Computed values

* Cs2GeAs2 (Ibam), neutral Ge vacancy, 30-atom cell, from the pure elements: r2SCAN+rVV10 (remark: doubtful: it includes the strain energy of another functional's geometry) formation energy 3.56 eV
* Ca3TaNb3N8 (R-3m), neutral Ca monovacancy, 30-atom cell, chemical potentials of the pure elements: r2SCAN+SOC (remark: doubtful: it includes the strain energy of another functional's geometry) formation energy 2.89 eV
* TiRuAl2 (F-43m), neutral Ru-on-Al antisite defect (next to 4 Al and 4 Ru), 32-atom cell, chemical potentials of the pure elements: GGA-PBEsol (remark: doubtful) formation energy 2.39 eV
* RbNaMg2Bi2 (P4mm), neutral Na monovacancy, 24-atom cell, chemical potentials of the pure elements: GGA-PBEsol formation energy 1.24 eV
* Pb4SnS3Se2 (Imm2), neutral Pb-on-Se antisite (next to 6 Pb), 30-atom cell, from the pure elements: r²SCAN formation energy 3.17 eV
* Sr2MnFeO6 (P4/mmm), neutral B interstitial defect, 40-atom cell, chemical potentials of the pure elements: GGA-PBEsol formation energy -1.45 eV
* La2MnNiO6 (P21/c), neutral O interstitial, 40-atom cell, from the pure elements: r²SCAN (remark: doubtful: the cells may differ in a second way, such as a distortion that only some of them made, so their differences needn't come from the stated change) formation energy 2.13 eV
* NaBaGaF6 (P312), neutral H interstitial defect, 27-atom cell, chemical potentials of the pure elements: HSE formation energy 2.42 eV
* La6P3As2Bi (P-1), neutral As interstitial, 36-atom cell, from the pure elements: r2SCAN+D3(BJ) formation energy 1.43 eV
* TaNbO5 (Pm), neutral O monovacancy (next to 2 Nb), 28-atom cell, chemical potentials of the pure elements: GGA-PBEsol formation energy 4.93 eV
* SrPd2Bi2 (P-1), neutral Pd self-interstitial, 30-atom cell, chemical potentials of the pure elements: GGA-PBEsol formation energy 0.02 eV
* CaIn6Ga (P4/mmm), neutral In monovacancy (site 1 of 2), 32-atom cell, chemical potentials of the pure elements: GGA-PBEsol formation energy 0.80 eV
* Mg2SnZnO4 (Pm), neutral Zn-on-Mg antisite (site 1 of 2), 32-atom cell, from the pure elements: GGA-PBEsol formation energy 2.39 eV
* CdHg3Zn4S8 (P3m1), neutral S monovacancy (site 6 of 8), 48-atom cell, chemical potentials of the pure elements: HSE (remark: doubtful: it includes the strain energy of another functional's geometry) formation energy 3.77 eV
* RuCo2PtAl4 (Cmmm), neutral Pt-on-Ru antisite defect, 32-atom cell, chemical potentials of the pure elements: GGA-PBEsol formation energy -0.28 eV
* ZrGaAl2 (P4/mmm), neutral Zr vacancy, 32-atom cell, from the pure elements: MACE-MPA-0 (machine-learned potential) formation energy 1.82 eV
* WIrRh2 (Amm2), neutral Rh monovacancy (site 3 of 3), 32-atom cell, chemical potentials of the pure elements: r²SCAN formation energy 2.27 eV
* PtAgCu6 (P4/mmm), neutral Pt-on-Ag antisite defect, 32-atom cell, chemical potentials of the pure elements: rev-vdW-DF2 (remark: doubtful: it includes the strain energy of another functional's geometry) formation energy -0.97 eV
* Sr2Rh4PdSb3 (P-4m2), neutral Sb monovacancy (4-fold site), 30-atom cell, chemical potentials of the pure elements: GGA-PBEsol formation energy 3.02 eV
* LiMnAsO5 (P-1), neutral As-on-Mn antisite defect (site 1 of 2), 32-atom cell, chemical potentials of the pure elements: WC (remark: doubtful: it includes the strain energy of another functional's geometry) formation energy 2.91 eV
* InSn2Se4 (I-42d), neutral In vacancy, 28-atom cell, from the pure elements: MACE-MPA-0 (machine-learned potential) formation energy 2.19 eV
* La10Ge3As3 (P31m), neutral H interstitial defect, 48-atom cell, chemical potentials of the pure elements: DFT-LDA (remark: doubtful: it includes the strain energy of another functional's geometry) formation energy -1.12 eV
* ZrPd6Zn (P4/mmm), neutral O interstitial defect, 32-atom cell, chemical potentials of the pure elements: r²SCAN formation energy -0.83 eV
* Ti7TaC4 (R3m), neutral C monovacancy (next to 6 Ti), 24-atom cell, chemical potentials of the pure elements: r²SCAN formation energy 3.23 eV